DFT results

[HSE06 hybrid DFT] sapphire (aluminum oxide), vacancy–Mg defect pair (V_{Al}–Mg_{Al}), charge -1, spin 1/2, about C1 symmetry, nucleus: O with 3 Al at 1.86 to 1.92 Å, with the most spin (remark: the ground state is unsure): net p spin on the atom (in its PAW sphere) = 0.645 electrons
[r2SCAN meta-GGA] amorphous In-Ga-O with In:Ga = 1:2, O atom (bonded to 2 In and 2 Ga; 2.71 Å from the defect) at an O vacancy holding one H (charge +1; as H on metal; the missing O was bonded to 1 In and 3 Ga; nearest metals Ga at 2.1 Å, Ga at 2.1 Å, In at 2.2 Å, Ga at 2.4 Å and Ga at 3.2 Å) (remark: not checked against measurements; a learned potential made the glass; without the cell's charged background, about 0.2 eV higher per unit of positive charge; with the core hole its sign may differ): initial-state O 1s binding-energy shift (relative to its element's mean in the defect-free film) = 0.57 eV, initial-state O 1s binding-energy shift (relative to the same atom without the defect) = 0.31 eV